Simulation summary

Within evGW0 from r²SCAN, hexagonal LaTa7O19 (lanthanum heptatantalate) in No. 188 is found to have a smallest direct gap from eigenvalue self-consistent GW0 of 5.23 eV.
CaLaMgTaO6 in Pc was studied in evGW0 from r²SCAN, where its smallest direct gap from eigenvalue self-consistent GW0 equals 7.39 eV.